Calculated properties

Task: estimate the scalar-relativistic r2SCAN result for a free pair of neutral indium and gold atoms (lowest electronic state found).
Answer: HOMO level at 0.9 Å separation -6.24 eV, HOMO level at 1 Å separation -6.51 eV, HOMO level at 1.1 Å separation -6.11 eV, HOMO level at 1.2 Å separation -5.35 eV, HOMO level at 1.3 Å separation -4.62 eV and HOMO level at 1.4 Å separation -4.14 eV

Task: estimate the scalar-relativistic r2SCAN result for a free pair of neutral sodium and palladium atoms (lowest electronic state found).
Answer: HOMO level at 1.8 Å separation -3.92 eV, HOMO level at 2 Å separation -3.80 eV and HOMO level at 2.2 Å separation -3.61 eV